Computed values

compound; symmetry; case; functional; remark; result
InPS3Se; P1; ε_[001] = +1.5%, uniaxial; r²SCAN; -; "lowest ω_opt(Γ) (< 0 if imaginary) 63.89 cm^-1; average electronic part of the relative permittivity 5.376; directionally averaged long-wavelength refractive index 2.318"
In2CuAuSe4; I-4; -; GGA-PBEsol; without LO-TO splitting; highest optical phonon frequency at Γ 209 cm^-1
tetragonal copper cadmium germanium selenide; -; (001)-plane biaxial strain: -3.6%; r²SCAN; -; volume 22 Å³ per atom
Sn2HgMgP4; I-4; +1.6% strain along [001], no Poisson relaxation; HSE; -; "mean nearest-neighbour distance 2.539 Å; shortest Hg–X distance (X in the first shell) 2.586 Å; longest center-to-vertex distance in the Hg coordination polyhedron 2.586 Å"
TiTaNb2Ge2; P4mm; -; AM05; -; density of electronic states g(E) within roughly 0.4 eV on either side of the Fermi level 0.531 states/eV per atom
NiPdSi2; Pmn2_1; -; optB86b-vdW; doubtful: it includes the strain energy of another functional's geometry; formation energy per atom -0.5 eV atom⁻¹
V4Co4SiGe3; P-43m; -; DFT-LDA; -; ΔH_mix relative to VCoGe (F-43m) and VCoSi (F-43m) 0.116 meV atom⁻¹
SnSi5Ge4; Imm2; -; GGA-PBEsol; doubtful: the gap is so narrow that the bands may be inverted; electron band mass 0.26 m₀